Relaxed structures from a DFT study of these cases:
- the reaction Mn* + en(g) → Mn(en)* (en = ethylenediamine) at a top Mn atom (originally bonded to 5 Cl) on MnCl2(10-14)
- the reaction Mn(en)* + 2 Cl* → Mn vacancy + MnCl2(en)(g) (en = ethylenediamine) at a top Mn atom (originally bonded to 5 Cl) on MnCl2(10-14)
- the reaction Mn* + 2 Cl* → Mn vacancy + MnCl2(g) at a top Mn atom (originally bonded to 5 Cl) on MnCl2(10-14)
- the reaction Mn* + 2 Cl* + en(g) → Mn vacancy + MnCl2(en)(g) (en = ethylenediamine) at a top Mn atom (originally bonded to 5 Cl) on MnCl2(10-14)
- the etch reaction MnCl2(s) + en(g) → MnCl2(en)(g) (en = ethylenediamine) of bulk MnCl2 (R-3m)
- a top Mn atom (originally bonded to 5 Cl) carrying 1 en (en = ethylenediamine) on MnCl2(10-14)

They can include metastable forms and reference structures, such as a clean host or a free molecule. Learned potentials proposed many of the starting structures, and made any amorphous part.

A slab (C2Cl48H8Mn24N2, net moment 120 μB), relaxed in r2SCAN+rVV10 with the first 18 atoms held:
84
Lattice="13.1473 0 0 5.2802 12.0403 0 0 0 27.5" pbc="T T F"
Cl 13.055 0.14 6
Cl 2.979 2.147 6
Cl 6.051 4.154 6
Cl 9.121 6.161 6
Cl 12.193 8.168 6
Cl 15.264 10.174 6
Cl 8.175 0.903 6.336
Cl 11.246 2.909 6.336
Cl 14.317 4.916 6.336
Cl 4.241 6.923 6.336
Cl 7.312 8.93 6.336
Cl 10.383 10.937 6.336
Mn 10.707 0.38 6.488
Mn 13.779 2.386 6.488
Mn 3.703 4.393 6.488
Mn 6.774 6.4 6.488
Mn 9.845 8.407 6.488
Mn 12.916 10.414 6.488
Mn 8.025 1.133 8.83
Mn 11.097 3.135 8.831
Mn 14.163 5.154 8.831
Mn 4.083 7.164 8.833
Mn 7.157 9.176 8.832
Mn 10.228 11.172 8.835
Cl 10.53 0.651 8.93
Cl 5.545 1.576 8.878
Cl 13.597 2.662 8.924
Cl 8.618 3.58 8.879
Cl 3.517 4.675 8.924
Cl 11.683 5.586 8.875
Cl 6.589 6.689 8.921
Cl 14.753 7.598 8.893
Cl 9.662 8.687 8.922
Cl 4.673 9.618 8.88
Cl 12.734 10.692 8.928
Cl 7.753 11.619 8.899
Cl 7.956 1.23 11.391
Mn 5.49 1.668 11.437
Cl 2.996 2.16 11.366
Cl 11.034 3.24 11.391
Mn 8.563 3.665 11.437
Cl 6.059 4.165 11.367
Cl 14.097 5.24 11.395
Mn 11.624 5.676 11.433
Cl 9.111 6.16 11.366
Cl 4.028 7.247 11.385
Cl 12.18 8.157 11.367
Cl 7.102 9.26 11.387
Mn 4.599 9.731 11.421
Cl 10.176 11.27 11.399
Cl 13.09 0.151 11.478
Mn 14.706 7.692 11.47
Cl 15.243 10.146 11.478
Mn 7.684 11.701 11.476
Mn 2.832 2.428 13.791
Mn 5.896 4.418 13.8
Mn 8.952 6.414 13.797
Mn 12.014 8.412 13.794
Cl 5.373 1.907 13.948
Cl 11.457 5.875 13.946
Cl 4.547 9.797 13.888
Mn 12.865 0.363 13.999
Cl 8.414 3.892 13.95
Cl 14.488 7.796 13.975
Mn 15.166 10.428 14.004
Cl 7.666 11.954 13.982
Cl 10.474 0.746 14.062
Cl 13.66 2.687 14.36
Cl 3.565 4.666 14.361
Cl 6.619 6.65 14.385
Cl 9.673 8.65 14.356
Cl 12.719 10.634 14.374
N 15.402 10.167 16.222
N 18.316 11.985 16.194
H 15.056 9.215 16.325
H 5.864 11.251 16.303
H 13.493 0.807 16.48
H 4.234 9.635 16.616
H 14.671 10.764 16.602
H 11.105 0.407 16.844
C 16.631 10.305 17.038
C 17.172 11.735 17.104
H 16.431 9.967 18.059
H 17.476 11.937 18.134

A slab (C2Cl48H8Mn24N2, net moment 120 μB), relaxed in r2SCAN+rVV10 with the first 18 atoms held:
84
Lattice="13.1473 0 0 5.2802 12.0403 0 0 0 27.5" pbc="T T F"
Cl 13.055 0.14 6
Cl 2.979 2.147 6
Cl 6.051 4.154 6
Cl 9.121 6.161 6
Cl 12.193 8.168 6
Cl 15.264 10.174 6
Cl 8.175 0.903 6.336
Cl 11.246 2.909 6.336
Cl 14.317 4.916 6.336
Cl 4.241 6.923 6.336
Cl 7.312 8.93 6.336
Cl 10.383 10.937 6.336
Mn 10.707 0.38 6.488
Mn 13.779 2.386 6.488
Mn 3.703 4.393 6.488
Mn 6.774 6.4 6.488
Mn 9.845 8.407 6.488
Mn 12.916 10.414 6.488
Mn 8.034 1.111 8.829
Mn 11.103 3.135 8.808
Cl 8.615 3.574 8.84
Mn 14.169 5.158 8.821
Mn 4.088 7.174 8.843
Mn 7.135 9.185 8.847
Mn 10.225 11.164 8.841
Cl 10.533 0.647 8.934
Cl 5.563 1.566 8.888
Cl 13.595 2.659 8.922
Cl 3.524 4.678 8.919
Cl 11.678 5.587 8.859
Cl 6.589 6.692 8.923
Cl 14.759 7.606 8.896
Cl 9.653 8.692 8.925
Cl 4.66 9.621 8.92
Cl 12.742 10.682 8.932
Cl 7.751 11.618 8.911
Cl 9.114 6.187 11.328
Cl 7.994 1.251 11.396
Mn 5.497 1.644 11.442
Cl 3.015 2.15 11.368
Cl 11.009 3.256 11.365
Mn 8.519 3.726 11.362
Cl 6.041 4.157 11.354
Cl 14.086 5.219 11.35
Mn 11.63 5.702 11.408
Cl 4.044 7.237 11.401
Cl 12.199 8.155 11.395
Cl 7.075 9.273 11.411
Cl 10.17 11.257 11.405
Cl 13.065 0.156 11.506
Mn 14.723 7.689 11.457
Mn 4.554 9.744 11.502
Mn 7.666 11.707 11.497
Cl 15.255 10.087 11.672
H 10.204 0.692 13.34
H 10.897 2.109 13.693
Mn 2.88 2.425 13.803
Mn 5.921 4.411 13.798
Mn 8.953 6.477 13.762
Mn 12.054 8.349 13.84
Cl 5.424 1.878 13.937
Cl 8.441 3.889 13.893
Cl 11.404 5.828 13.93
N 10.828 1.143 14.006
Cl 14.473 7.409 13.986
Cl 4.546 9.886 14.003
Cl 7.643 11.976 14.011
Mn 12.94 0.423 14.071
Cl 13.71 2.798 14.233
Cl 6.638 6.658 14.319
Cl 9.723 8.69 14.31
Cl 3.624 4.64 14.394
Cl 13.012 10.473 14.373
Mn 15.291 9.6 14.626
C 10.246 1.099 15.367
H 9.814 0.11 15.528
H 9.439 1.827 15.482
N 12.427 0.376 16.211
H 11.733 2.35 16.303
C 11.322 1.343 16.409
H 17.377 11.49 16.496
H 13.206 0.614 16.817
Cl 15.676 9.836 16.863
H 10.881 1.251 17.405

A slab (C2Cl48H8Mn24N2, net moment 120 μB), relaxed in r2SCAN+rVV10 with the first 18 atoms held:
84
Lattice="13.1473 0 0 5.2802 12.0403 0 0 0 27.5" pbc="T T F"
Cl 13.055 0.14 6
Cl 2.979 2.147 6
Cl 6.051 4.154 6
Cl 9.121 6.161 6
Cl 12.193 8.168 6
Cl 15.264 10.174 6
Cl 8.175 0.903 6.336
Cl 11.246 2.909 6.336
Cl 14.317 4.916 6.336
Cl 4.241 6.923 6.336
Cl 7.312 8.93 6.336
Cl 10.383 10.937 6.336
Mn 10.707 0.38 6.488
Mn 13.779 2.386 6.488
Mn 3.703 4.393 6.488
Mn 6.774 6.4 6.488
Mn 9.845 8.407 6.488
Mn 12.916 10.414 6.488
Mn 8.026 1.119 8.803
Cl 5.551 1.577 8.842
Mn 11.12 3.103 8.822
Mn 14.18 5.136 8.805
Mn 4.099 7.197 8.844
Mn 10.193 11.177 8.841
Cl 10.546 0.639 8.93
Cl 13.607 2.637 8.931
Cl 8.649 3.577 8.859
Cl 3.536 4.683 8.919
Cl 11.68 5.557 8.862
Cl 6.595 6.706 8.928
Cl 14.755 7.589 8.851
Cl 9.634 8.695 8.928
Mn 7.13 9.202 8.869
Cl 12.721 10.684 8.918
Cl 4.678 9.636 9.006
Cl 7.724 11.621 9.004
Cl 7.991 1.228 11.323
Cl 14.095 5.216 11.327
Cl 9.135 6.141 11.328
Mn 5.527 1.645 11.388
Cl 3.077 2.152 11.378
Cl 11.052 3.211 11.423
Mn 8.566 3.66 11.392
Cl 6.097 4.173 11.37
Mn 11.637 5.672 11.396
Cl 4.025 7.222 11.395
Mn 14.702 7.64 11.401
Cl 12.157 8.136 11.38
Cl 15.216 10.092 11.381
Cl 10.203 11.253 11.389
Cl 7.077 9.283 11.496
Mn 4.604 9.715 11.659
Mn 7.686 11.717 11.654
Cl 13.055 0.144 11.797
Mn 8.941 6.437 13.747
Mn 3.085 2.366 13.832
Mn 5.994 4.387 13.818
Mn 12.004 8.298 13.829
Mn 15.007 10.171 13.833
Cl 5.616 1.868 13.888
Cl 8.507 3.896 13.943
Cl 11.442 5.805 13.946
Cl 14.466 7.648 13.899
Cl 9.99 0.513 13.982
Mn 12.241 1.359 13.977
Cl 13.942 3.066 13.964
Cl 17.36 9.61 14.101
Cl 7.975 12.019 14.098
Cl 6.636 6.655 14.317
Cl 9.666 8.629 14.326
Cl 3.77 4.544 14.645
Cl 12.738 10.405 14.654
H 10.418 2.921 15.463
H 0.79 0.005 15.577
N 11.384 2.669 15.646
N 12.973 0.292 15.734
H 11.918 3.531 15.704
H 17.716 11.477 15.846
H 10.699 1.14 16.877
C 12.849 1.171 16.912
C 11.503 1.88 16.883
H 13.654 1.908 16.858
H 12.96 0.619 17.849
H 11.389 2.491 17.783

A molecule (C2Cl2H8MnN2, net moment 5 μB), relaxed in r2SCAN+rVV10:
15
C2Cl2H8MnN2
Mn -1.2 -0.868 -1.182
Cl -0.028 -2.636 -1.945
Cl -3.066 0.392 -1.11
N -0.601 -0.879 0.976
C 0.169 0.355 1.218
C 1.134 0.589 0.067
N 0.378 0.72 -1.192
H -1.4 -0.931 1.597
H -0.029 -1.701 1.139
H 0.722 0.329 2.162
H -0.546 1.179 1.271
H 1.794 -0.275 -0.04
H 1.756 1.463 0.279
H -0.079 1.625 -1.249
H 0.996 0.636 -1.992
